DFT results

r²SCAN predicts that interstitial Cl in Ti3ZnN in Cmcm (remark: with one N atom pushed out of its site) has a volume that one added Cl atom takes up of 18.1 Å³.
r²SCAN gives La16FeO16Se3S8 in Cm, No. 8 a volume of 20.7 Å³ per atom.
r2SCAN+rVV10 gives InGa3Sb4 in P-43m, No. 215 a bulk modulus of 53 GPa.
r²SCAN predicts that the Mg3CdGa8Sn4N16 (116) surface in I-4m2, No. 119 has a surface energy of 1.97 J/m².
r²SCAN gives the Fe2CoSn3 (001) surface in Cmmm, No. 65 a work function of 4.64 eV.
HSE gives LiZnCl3 in Cmc21, No. 36 a calculated band gap of 5.88 eV.
r²SCAN gives Ba6La2Fe4O15 in Cc, No. 9 a shear modulus of 41 GPa and a Young's modulus of 107 GPa.
r2SCAN+rVV10 predicts that the Cs3AgSe2 (11-20) surface in R-3c, No. 167 has an ionization potential of 2.85 eV.
r2SCAN+rVV10 predicts that the (310) surface of Y5InTe4 in I4/m has a surface energy of 0.66 J/m².
DFT-LDA predicts that YIr3B2 in P6/mmm has a mean surface energy of the equilibrium shape of 2.34 J/m², a share of the equilibrium shape on its main form of face of 30 %, a flatness of the equilibrium shape of 1.123, an elongation of the equilibrium shape of 1, a sphericity of the equilibrium shape of 0.96 and a formation energy of a 5 nm particle of -0.467 eV per atom.
r2SCAN+rVV10 gives CuAu-ordered GaAlAs2 an elongation of the equilibrium shape of 1, a flatness of the equilibrium shape of 1.013, a share of the equilibrium shape on its main form of face of 62 %, a mean surface energy of the equilibrium shape of 0.93 J/m², a formation energy of a 5 nm particle of -0.348 eV per atom and a sphericity of the equilibrium shape of 0.92.
RPA, on RPBE's structures gives the Zr5C3N2 (0001) surface in R-3m, No. 166 (sites: 1) an adsorption energy of H in the RPA of -2.30 eV.
r²SCAN predicts that YRh3P in I4mm, No. 107 has a volume of 16.3 Å³ per atom.
r²SCAN gives ErPt2Cu in P4/mmm, No. 123 a shear modulus of 67 GPa and a Young's modulus of 177 GPa.
evGW0 gives Rb2(SeH)I in P21/m, No. 11 a calculated band gap of 5.90 eV.
HSE predicts that Ba2Y2O5 in C2/m has a calculated band gap of 4.35 eV.